DFT results

Cr₂W(10-10) surface [P6₃/mmc] (4.1-Å-thick slab) was studied in r2SCAN+rVV10, where its γ_surf equals 3.91 J/m2.
Within r2SCAN, HfMo₂N₄Ti(010) surface [C2/m] (7.2-Å-thick slab) is found to have a γ_surf of 2.43 J/m2.
Sc₂Te₃(10-10) surface [R-3] (8.1-Å-thick slab) was studied in vdW-DF-cx (remark: doubtful: it includes the strain energy of another functional's geometry), where its γ_surf equals 0.67 J/m2.
The (010) surface of InAl2P3 [Cc] (17.8 Å film) was studied in MACE-MPA-0+D3(BJ) (machine-learned potential), where its γ_surf equals 0.97 J/m2.
The (110) surface of Li2O [Fm-3m] (8.1 Å film) was studied in vdW-DF3-opt1 (remark: doubtful: it includes the strain energy of another functional's geometry), where its γ_surf equals 1.15 J/m2.
Within LDA, ordered CdSe₀.₆Te₀.₄(100) surface [I-4m2] (8.8-Å-thick slab) (remark: doubtful: it includes the strain energy of another functional's geometry) is found to have a γ_surf of 0.36 J/m2.
Ba₂Rh(101) surface [P4₂/mnm] (7.7-Å-thick slab) was studied in r2SCAN, where its γ_surf equals 0.42 J/m2.
CuSi₄Ti₄(010) surface [C2/m] (7.2-Å-thick slab) was studied in HSE06 (remark: doubtful: it includes the strain energy of another functional's geometry), where its γ_surf equals 2.58 J/m2.
Within PBEsol, the (110) surface of RuIr3 [P4/mmm] (5.7 Å film) is found to have a γ_surf of 3.42 J/m2.
Within vdW-DF-cx, Cs₂NaO₄V(010) surface [P2₁/m] (6.1-Å-thick slab) (remark: doubtful: it includes the strain energy of another functional's geometry) is found to have a γ_surf of 0.45 J/m2.
Within PBEsol, As₄Sc₅Se(010) surface [Immm] (8.1-Å-thick slab) is found to have a γ_surf of 0.75 J/m2.
Within r2SCAN, the (100) surface of Hf2N2Se [Immm] (5.3 Å film) is found to have a γ_surf of 2.06 J/m2.
Within r2SCAN, the (010) surface of Y6C2PS3 [C2/m] (5.6 Å film) is found to have a γ_surf of 1.98 J/m2.
Within optPBE-vdW, the (100) surface of Ir4Al [I4/m] (9.0 Å film) is found to have a γ_surf of 2.99 J/m2.
Co₂GeZn(110) surface [P4/mmm] (6.0-Å-thick slab) was studied in HISS (remark: doubtful: it includes the strain energy of another functional's geometry), where its γ_surf equals 1.59 J/m2.
As₄Fe(001) surface [C2/m] (4.6-Å-thick slab) was studied in optPBE-vdW, where its γ_surf equals 0.97 J/m2.
Within r2SCAN, the (100) surface of LaRhNiSi2 [I-4m2] (6.1 Å film) is found to have a γ_surf of 1.50 J/m2.
Within r2SCAN+rVV10, CoCuS₂(11-20) surface [R-3m] (8.3-Å-thick slab) is found to have a γ_surf of 1.03 J/m2.
Within r2SCAN, the (101) surface of NiCuIn4 [P4/mmm] (14.3 Å film) is found to have a γ_surf of 0.92 J/m2.
Ge₂Ru₂Yb(100) surface [I4/mmm] (6.3-Å-thick slab) was studied in PBEsol, where its γ_surf equals 1.97 J/m2.
AlCsH₂(100) surface [Cmcm] (5.9-Å-thick slab) was studied in vdW-DF (remark: doubtful: it includes the strain energy of another functional's geometry), where its γ_surf equals 0.39 J/m2.
Within PBEsol, ordered Mg₀.₂₅Zn₀.₇₅Te(11-20) surface [P3m1] (8.7-Å-thick slab) is found to have a γ_surf of 0.28 J/m2.
Al₂GaN₃(010) surface [Cc] (14.1-Å-thick slab) was studied in SevenNet-0 (machine-learned potential), where its γ_surf equals 1.93 J/m2.
The (11-20) surface of Cu3Sn [P63/mmc] (11.0 Å film) was studied in LDA (remark: doubtful: it includes the strain energy of another functional's geometry), where its γ_surf equals 1.59 J/m2.
BaCu₂Si(10-10) surface [P6₃/mmc] (10.7-Å-thick slab) was studied in HSE06 (remark: doubtful: it includes the strain energy of another functional's geometry), where its γ_surf equals 0.94 J/m2.
The (010) surface of Mg5Sn2 [Ibam] (14.1 Å film) was studied in PET-OMat-S (machine-learned potential), where its γ_surf equals 0.57 J/m2.
Within r2SCAN, the (110) surface of Nb5Ru [P4/mmm] (6.8 Å film) is found to have a γ_surf of 2.47 J/m2.
CScSeY(11-20) surface [P6₃mc] (5.4-Å-thick slab) was studied in r2SCAN, where its γ_surf equals 1.52 J/m2.
Within SevenNet-0 (machine-learned potential), Al₅In(110) surface [P4/mmm] (6.3-Å-thick slab) is found to have a γ_surf of 0.53 J/m2.
Ca₃HfN₆Zr₂(100) surface [C2/m] (21.1-Å-thick slab) was studied in LDA (remark: doubtful: it includes the strain energy of another functional's geometry), where its γ_surf equals 1.22 J/m2.
Within r2SCAN+SOC, In₃Ir₂Mg₃Pd(10-10) surface [P-62m] (13.3-Å-thick slab) is found to have a γ_surf of 1.33 J/m2.
Within PBEsol, MgRh₄Zr₃(11-20) surface [R-3m] (9.1-Å-thick slab) is found to have a γ_surf of 1.62 J/m2.